Simulation summary

| crystal | space group | theory | result |
|---|---|---|---|
| orthorhombic VRhPt$_2$ | Ama2 | DFT-r2SCAN | electrons per atom (filled shells, V 3d) 3.8; band centre from the Fermi level (filled shells, V 3d) -2.48 eV; electrons per atom (filled shells, Rh 4d) 8.2; band centre from the Fermi level (filled shells, Rh 4d) -3.09 eV; electrons per atom (filled shells, Pt 5d) 8.9; band centre from the Fermi level (filled shells, Pt 5d) -4.12 eV |
| tetragonal La$_2$Ir$_3$PdSb$_4$ | P$\bar{4}$m2 | DFT-r2SCAN | plasma frequency 3.64 eV; rms Fermi velocity 4.33 ×10⁵ m/s; resistivity times mean free path 17.4 ×10⁻¹⁶ Ω m²; lowest plasma frequency 2.43 eV; highest plasma frequency 4.12 eV; resistivity times mean free path along best axis 13.9 ×10⁻¹⁶ Ω m² |
| SrVTeO₆ | P312 | DFT-r2SCAN | hole mass (in the ab plane) 4.8 m_e; hole mass (along c) 25 m_e |
| tetragonal TiAl$_2$Ge | I4/mmm | DFT-r2SCAN | quadrupole coupling size (Al) 1.96 MHz; highest NQR line (Al) 0.589 MHz; field gradient Vzz (Ge) 16.0 ×10²¹ V/m²; field gradient's asymmetry (Ge) 0.00; quadrupole coupling size (Ge) 75.8 MHz; highest NQR line (Ge) 12.6 MHz |
| monoclinic Fr$_2$NaVF$_6$ | C2/m | DFT-HSE06 | sizes of the largest moments within atomic spheres (V) 1.56 μB |
| trigonal ZnPdTeO$_6$ | P$\bar{3}$1c | DFT-r2SCAN | mean Bader charge (Zn) 1.47 e; mean Bader charge (Pd) 1.53 e; mean Bader charge (Te) 3.38 e; mean Bader charge (O) -1.06 e |
| Zr5Ni2Sb | I4/mcm | DFT-r2SCAN | states at the Fermi level per eV per atom of its element (Zr 4d) 1.04; states at the Fermi level per eV per atom of its element (Ni 3d) 0.40; states at the Fermi level per eV per atom of its element (Sb 5s) 0.022; states at the Fermi level per eV per atom of its element (Sb 5p) 0.12 |
| cubic Cu$_2$PtGa | F$\bar{4}$3m | DFT-r2SCAN | interband ε2 (3 eV) 5.2; interband ε2 (5 eV) 6.9 |